First-principles data

When Ga$_{2}$SrBr$_{6}$ (P4$_{2}$/m, No. 84) is calculated with DFT (r2SCAN), the computed energy band gap is 3.90 eV.
When the (100) surface plane of BaNa$_{4}$Ge$_{2}$Si$_{10}$B$_{2}$O$_{30}$ (P$\bar{1}$, No. 2) is calculated with DFT (r2SCAN), the ionization potential (IP) is 5.83 eV.
We ran DFT (r2SCAN) on the (101) surface plane of PtBaGe$_{3}$ (I4mm, No. 107) and found that its specific surface energy is 0.86 J/m^2.
We ran hybrid DFT (HSE06) on SnIn$_{4}$Se$_{8}$ (P$\bar{4}$, No. 81) and found that its computed energy band gap is 1.53 eV.
When NiCoV4O12 (C2) is calculated with r²SCAN+U (remark: the magnetic order is undecided), the maximum local moment m$_{max}$ is 2.59 Bohr magnetons, the saturation magnetisation μ_0M_s is 0.24 T and the FM stabilisation energy against the most favourable competing order is 0.0 meV per magnetic atom.
When SnNiCu$_{2}$O$_{4}$ (P2/m, No. 10) is calculated with DFT (r2SCAN), the degree of flatness of the equilibrium particle shape is 1.31, the relative area of the most exposed facet family in the Wulff construction is 58 % and the Wulff-averaged surface energy is 1.049 J/m^2.
When Fe$_{4}$CsAs$_{2}$ (R$\bar{3}$m, No. 166) (double counting: fixed, kelvin: 600) is calculated with r²SCAN+DMFT at 600 K with a fixed double counting, the magnetic-ion PDOS normalized to the total DOS at the poorer DMFT gap edge (0 when the gap is absent or determined by a wide band) is 0.00 %.
When BaV2N4 (P-31m) is calculated with r²SCAN (on a learned potential's structures, which DFT didn't relax again where its forces were small, with any size correction from that potential's own relaxations), the diffusion barrier of interstitial copper along the most favourable path is 0.618 eV.
When the (100) surface plane of La$_{2}$SrO$_{4}$ (Fd$\bar{3}$m, No. 227) is calculated with r²SCAN+rVV10, the electron affinity (semilocal DFT) is 0.50 eV and the semilocal IP is 4.69 eV.
When FeMg$_{4}$O$_{5}$ (C2/m, No. 12) is calculated with r²SCAN+U+rVV10, the computed energy band gap is 2.36 eV.
When Ba$_{3}$ScCO$_{3}$F$_{7}$ (Cmcm, No. 63) is calculated with r²SCAN+rVV10, the formation enthalpy is -3.71 eV per atom.
We ran r²SCAN+rVV10 on Sr2MgZr3O9 (P4/mmm) and found that its ρ$_{calc}$ is 4.89 g cm⁻³, its formation energy with respect to competing phases is 289 meV per atom and its cohesive energy of the solid is 6.58 eV per atom.